First-principles data

[r²SCAN] tetragonal TaSi5C6 [P-4m2, No. 115]: bulk modulus K = 220 GPa